{"formula": "Ta2NbAsO10", "sg": "Amm2", "case": "+1.5% biaxial strain in the (001) plane", "xc": "GGA-PBE", "cell parameter a [angstrom]": 7.128, "b-axis lattice constant [angstrom]": 7.140, "lattice parameter c [angstrom]": 9.189, "ρ_calc [g/cm3]": 4.898, "average distance from each atom to its closest neighbor [angstrom]": 1.825, "shortest O–X distance (X in the first shell) [angstrom]": 1.721}
{"formula": "EuB2C", "sg": "Pbam", "xc": "PBE+U", "cell parameter a [angstrom]": 6.804, "b-axis lattice constant [angstrom]": 6.826, "lattice parameter c [angstrom]": 4.154}